Computed values

Compound  Space group  Theory  Elastic constant (C44) [GPa]  Elastic constant (C55) [GPa]  Elastic constant (C66) [GPa]
AsPO5  P212121  r²SCAN  98.5  102  104